DFT results

compound  space group  system  theory  remark  result
Ba$_2$CuO$_6$W  Fm-3m  [110], [001] shear strain component = +1.2%  PBEsol  -  mean nearest-neighbor separation 2.133 Å; shortest W–neighbor distance in the first coordination shell 1.933 Å; d$_{max}$ from W to its first coordination shell 1.933 Å
GeInSbSe$_4$  I-4m2  in the unit cell of GeBiSbSe$_4$  PBEsol  -  mean nearest-neighbor separation 2.812 Å; mean In-site bond distance (CN = 6) 2.838 Å
N$_2$ZnZr  Ima2  in the unit cell of SnZrN$_2$  PBEsol  -  mean nearest-neighbor separation 1.948 Å; mean Zn-site bond distance (CN = 3) 1.974 Å
MnMg  Pm-3m  -  PBEsol  not the ground state; doubtful  mean nearest-neighbor separation 2.752 Å; mean Mg-site bond distance (CN = 8) 2.752 Å
InAlBi2  F-43m  on the lattice of InAlSb2  PBEsol  -  mean nearest-neighbor separation 2.717 Å; mean Bi-site bond distance (CN = 4) 2.748 Å
hexagonal Rb$_3$Sb  -  ε$_{biax}$ = +2.4% in the (0001) plane, all other strains zero  PBEsol  -  mean nearest-neighbor separation 3.689 Å; shortest Sb–neighbor distance in the first coordination shell 3.680 Å; d$_{max}$ from Sb to its first coordination shell 4.168 Å
Ca4PtO6  R-3c  on the lattice of Sr4PtO6  PBEsol  -  mean nearest-neighbor separation 2.215 Å; mean distance between the Ca site and its first-shell neighbors 2.611 Å
fluorite CaF$_2$  -  [001], [110] shear strain component = +4.5%  PBEsol  -  mean nearest-neighbor separation 2.311 Å; shortest F–neighbor distance in the first coordination shell 2.311 Å; d$_{max}$ from F to its first coordination shell 2.384 Å
Al$_2$Ga$_2$InN$_5$  R3m  ε$_{biax}$ = -2.4% in the (11-20) plane, all other strains zero  r2SCAN  -  mean nearest-neighbor separation 1.897 Å; shortest Al–neighbor distance in the first coordination shell 1.822 Å; d$_{max}$ from Al to its first coordination shell 1.923 Å
GaInS$_2$  -  free-standing 2D crystal, in the unit cell of InGaSe$_2$  PBEsol  -  mean nearest-neighbor separation 2.473 Å; thickness d from the bottommost to the topmost atom 4.748 Å; mean S-site bond distance (CN = 3) 2.473 Å
Ga2AlSb3  I-4m2  +1.5% shear strain between [110] and [001]  PBE  -  mean nearest-neighbor separation 2.687 Å; shortest Sb–neighbor distance in the first coordination shell 2.684 Å; d$_{max}$ from Sb to its first coordination shell 2.701 Å
MoO$_{10}$SiV$_2$  -  free-standing 2D crystal, uniaxial strain of +3% in the sheet plane, transverse to the shortest primitive vector, no Poisson relaxation  PBEsol  -  mean nearest-neighbor separation 1.668 Å; thickness d from the bottommost to the topmost atom 5.968 Å; shortest Si–neighbor distance in the first coordination shell 1.662 Å; d$_{max}$ from Si to its first coordination shell 1.662 Å